Calculated properties

At the MACE-MPA-0 (machine-learned potential) level, CdZn7S6Se2 (P3m1) shows a ΔE_f of -0.75 eV/atom.
At the HSE06+D3(BJ) level, SnZr2Se3Te2S (Cm) (remark: doubtful: it includes the strain energy of another functional's geometry) shows a ΔE_f of -1.01 eV/atom.
According to LAK, Li2CuIn (F-43m) (remark: doubtful: it includes the strain energy of another functional's geometry) has a ΔE_f of -0.22 eV/atom.
According to vdW-DF-cx, Ag2CdSiSe2Te2 (Cm) (remark: doubtful: it includes the strain energy of another functional's geometry) has a ΔE_f of -0.13 eV/atom.
At the LDA level, PdCuAsO (P4/nmm) (remark: doubtful: it includes the strain energy of another functional's geometry) shows a ΔE_f of -0.30 eV/atom.
At the PET-OMAD-S (machine-learned potential) level, Zr3GeP (Cm) (Cm order with 50% unlike pairs) shows a ΔE_f of -0.94 eV/atom.
According to r²SCAN, HfTi2Cr2N5 (R3m) (R3m order with 30% unlike pairs) (remark: not the ground state; doubtful) has a ΔE_f of -1.45 eV/atom.
According to PBEsol, SrAuO2 (Cmmm) has a ΔE_f of -1.53 eV/atom.
At the r²SCAN level, Pb2Sn2HgS5 (Cm) (ordered Cm structure with 38% unlike-atom pairs) shows a ΔE_f of -0.47 eV/atom.
At the SevenNet-0 (machine-learned potential) level, In5C3P (P6_3mc) shows a ΔE_f of 0.74 eV/atom.
According to AM05, Cd6HgS7 (R3m) (remark: doubtful: it includes the strain energy of another functional's geometry) has a ΔE_f of -0.54 eV/atom.
According to HSE06, PbSe2 (Pbcn) (remark: doubtful: it includes the strain energy of another functional's geometry) has a ΔE_f of -0.31 eV/atom.
According to PBEsol, NbNi8 (I4/mmm) has a ΔE_f of -0.15 eV/atom.
At the SCAN level, HfInTe2 (R-3m) (remark: doubtful: it includes the strain energy of another functional's geometry) shows a ΔE_f of -0.53 eV/atom.
At the MACE-MPA-0+D3(BJ) (machine-learned potential) level, MgZnGa4O8 (Amm2) shows a ΔE_f of -2.07 eV/atom.
At the AM05 level, Zr4CrAlN2 (P-6m2) (remark: doubtful: it includes the strain energy of another functional's geometry) shows a ΔE_f of -0.84 eV/atom.
At the revTPSS level, InSc3N4 (Imm2) shows a ΔE_f of -1.31 eV/atom.
According to SevenNet-0 (machine-learned potential), Rb4NaH5 (R-3m) has a ΔE_f of -0.17 eV/atom.
At the SCAN level, CdMg4S3Te2 (Imm2) (remark: doubtful: it includes the strain energy of another functional's geometry) shows a ΔE_f of -1.21 eV/atom.
At the MS-B86bl level, MgGe2 (R-3m) shows a ΔE_f of -0.04 eV/atom.
At the LDA level, Ag2HgSiSeTe3 (P1) (remark: doubtful: it includes the strain energy of another functional's geometry) shows a ΔE_f of 0.01 eV/atom.
At the PET-MAD-S 1.6 (machine-learned potential) level, Ti2WAl2 (P4/mbm) shows a ΔE_f of -0.18 eV/atom.
According to r2SCAN+SOC, TiTaMo5 (Fmm2) (remark: doubtful: it includes the strain energy of another functional's geometry) has a ΔE_f of -0.06 eV/atom.
According to SevenNet-l3i5 (machine-learned potential), TiRu3Al5 (Imm2) has a ΔE_f of -0.46 eV/atom.